Simulation summary

Compound; Symmetry; Case; Theory; Result
Fe3Al2Si4; Cmcm; (011) facet, ISPIN = 1; DFT (r2SCAN); work function Φ 4.46 eV
CrPt2; I4/mmm; ISPIN = 1; DFT (r2SCAN); mean atomic volume 14.0 A^3/atom
MnPd2; Pnma; (010) facet; DFT (r2SCAN); work function Φ 4.48 eV
Sc7Ru8Zn16; P4/mmm; -; a learned potential, on a structure that the potential relaxed and DFT didn't; "volume after relaxation with a machine-learning interatomic potential instead of DFT 15.22 A^3/atom; MLFF formation energy E_form of the MLFF-optimised structure without DFT re-optimisation -0.316 eV per atom; energy relative to competing phases from a machine-learning potential, on a geometry optimized with the potential but not with DFT 63 meV/atom"
LaYAu3; P4/nmm; -; DFT (r2SCAN); "surface energy weighted by Wulff facet area fractions 0.97 J/m^2; Wulff area fraction of the main facet family 24 %; ECS flatness 1; elongation of the equilibrium morphology 1.06; sphericity Ψ of the equilibrium particle shape 0.95; formation energy of a 5 nm nanoparticle -0.692 eV per atom"
BiFeO; P2/c; -; r2SCAN+rVV10; mean atomic volume 18.4 A^3/atom
Pd8Zn2Sb; C2/m; (51-1) surface; the study of adsorption in HSE06+D4 (starting from r2SCAN's structures); "adsorption energy of hydrogen from HSE06 with the D4 dispersion correction -0.70 eV; adsorption energy of sulfur from HSE06 with the D4 dispersion correction -1.28 eV; hydrogen adsorption energy minus sulfur adsorption energy using HSE06 with the D4 dispersion correction 0.58 eV"
SrInBi; P4/nmm; -; HSE06 with spin-orbit coupling; calculated energy gap 0.00 eV
Cu3PSe3S; Cm; -; an optimally tuned hybrid with spin-orbit coupling; calculated energy gap 1.10 eV
Nb3Mo; Pm-3n; (111) surface; DFT (r2SCAN); work function Φ 3.73 eV
Ti4N; Cmmm; dilute-limit Sc incorporation; DFT (r2SCAN); "Sc solution enthalpy 0.52 eV; heat of solution of scandium at its solubility limit 0.54 eV; Sc impurity relaxation volume Ω_rel 5.4 Å³"
Lu2Pt; Pnma; -; r2SCAN+rVV10; mean atomic volume 22.7 A^3/atom